Calculated properties

Q: What does r²SCAN+rVV10 with HSE06 band edges give for a cubic OsSi(110)/cubic Na2Se(110) junction?
A: The valence offset (film less substrate) is 3.04 eV and the conduction offset (film less substrate) is 0.89 eV.